Q: What does B1WC give for PbMg<sub>3</sub>SrN<sub>4</sub> (space group P1) (ordered P1 structure with 46% unlike-atom pairs) (remark: doubtful: it includes the strain energy of another functional's geometry)?
A: The total energy minus that of the Cm configuration in which 46% of pairs are unlike is 8.321 meV/atom.

Task: estimate the SevenNet-l3i5 (machine-learned potential) result for Hg$_{2}$Zn$_{3}$Se$_{2}$STe$_{2}$ (space group P1) (54% unlike-species pairs, Cm ordering).
Answer: total energy minus that of the Cm configuration in which 46% of pairs are unlike 0.814 meV/atom

Task: estimate the DFT (LDA) result for PbCd$_{2}$ZnSe$_{4}$ (space group P1) (54% unlike-species pairs, P1 ordering) (remark: doubtful: it includes the strain energy of another functional's geometry).
Answer: total energy minus that of the Cm configuration in which 46% of pairs are unlike -22.64 meV/atom